Calculated properties

DFT-r2SCAN run on PtLaBaSi3 [Cmme, no. 67] finished: computed band gap = 0.00 eV
DFT-PBEsol run on Ni2Cu12Li2Te15 [Pm, no. 6] finished: computed band gap = 0.00 eV